crystal  case  theory  remark  net growth per cycle (GPC) of Si at 100 °C [atoms/nm²]  net growth per cycle (GPC) of Ti at 100 °C [atoms/nm²]  net growth per cycle (GPC) of Si at 200 °C [atoms/nm²]  net growth per cycle (GPC) of Ti at 200 °C [atoms/nm²]
thermal ALD of TiSi2 on Si-terminated C54-TiSi2(111) from Ti(CH3)Cl3, then SiH2I2  doses: 10 Pa for 2 s then 100 Pa for 10 s, with 5 s purges  a mean-field microkinetic model on RPBE//rev-vdW-DF2 (worse than guessing on published processes)  this model missed its lab check; the model has no sink for the precursor's carbon, so any that stays limits growth; saturation is unsure, as dense layers rebuild the surface; no growth of TiSi2; that may be false, as this functional puts deposition too far uphill  0.00  0.00  0.00  0.00